Computed values

one F atom on free-standing graphene with a single C vacancy; RPBE-D3(0) on r²SCAN+rVV10 geometries (remark: r2SCAN+rVV10 missed the one such barrier measured; partly strain, at r2SCAN+rVV10's lattice constant); energy at the transition state for passing through, with respect to adsorption on the pristine sheet 0.22 eV
W adatom on a free-standing 1H-MoS2 monolayer with a single top-side S vacancy, biaxially stretched by 6%; r²SCAN+rVV10 (remark: this method missed its lab check); E_TS for penetration vs. adatom on the pristine sheet 0.65 eV